When HfPt3Si4 in No. 6 is calculated with HSE06, the calculated Eg is 0.00 eV.